Cu solute at the Σ9(221)[11̄0] STGB in bcc Mo, areal solute density 1/0.89 nm⁻²; r²SCAN (remark: not checked against measurements); free-surface segregation energy from a substitutional site in bulk Mo (negative if bound) (solute at its most stable site on either fracture surface): -1.58 eV